Q: What does transition-state theory on optB88-vdW//r²SCAN+rVV10 give for the reaction Mo(CO)6 → Mo(CO)5* + CO* at a full inhibitor layer of octylphosphonic acid (bound by OctPO3H2 → PC8H18O3* + ½ H2; 5.0 per nm²), less one molecule per cell, on bare TiN(100) (1.78 nm² cell, gas at 10 Pa) (remark: not checked against measurements; a surface atom is drawn up, over an unknown barrier; from a constrained structure, not a true saddle; its electronic state is in doubt; with estimated vibrations)?
A: The log10 of the rate constant of the reaction from the adsorbed state in s⁻¹ (250 °C) is -55.9.

Q: What does transition-state theory on ωB97M-V//r²SCAN+rVV10 give for the reaction O-H* + MoO2Cl2 → O-MoO2Cl* + HCl at a full inhibitor layer of phenylphosphonic acid (bound by PhPO3H2 + OH* → PC6H6O3* + H2O; 3.4 per nm²), less one molecule per cell, on amorphous SiO2 with 4.1 OH per nm² (1.45 nm² cell, gas at 10 Pa) (remark: not checked against measurements; one patch of a glass that a learned potential made; the slab has a lower form; with estimated vibrations)?
A: The log10 of the rate constant of the reaction from the adsorbed state in s⁻¹ (400 °C) is 2.5.